## Ba2SnTiO6 [P4/mmm], +3% equibiaxial strain in (001)
rigid-ion Morse (force field) results
total energy per atom referenced to zero strain: 17.90 meV/atom
mean in-plane normal stress in the tension-positive convention: 6.764 GPa

## ordered In1.5Ga0.5O3 [R3], under biaxial strain of -3% in the (0001) plane, other dimensions fixed
PBEsol results
remark: doubtful
total energy per atom referenced to zero strain: 34.21 meV/atom

## Al2NP [R3m], -1.5% equibiaxial strain in (0001)
PBE results
total energy per atom referenced to zero strain: 4.845 meV/atom
mean in-plane normal stress in the tension-positive convention: -3.259 GPa

## ordered In0.25Al0.75P0.5As0.5 [Pmm2], uniaxially strained by -0.8% along [100]
MACE-MPA-0 (machine-learned potential) results
total energy per atom referenced to zero strain: 0.476 meV/atom
uniaxial stress (tension positive): -0.819 GPa